First-principles data

Cu₂SnTe₃ (No. 44), (001)-plane biaxial strain: +0.8% | HSE06 hybrid DFT (remark: doubtful) | computed bandgap 0.27 eV
As₂Mg₂Sr (No. 139) | DFT (PBEsol) | arithmetic mean of the Voigt and Reuss shear moduli 12.61 GPa | Young's modulus E in the Hill approximation 34.62 GPa | stiffness matrix element C11 106.4 GPa | stiffness matrix element C12 13.97 GPa | stiffness matrix element C13 22.59 GPa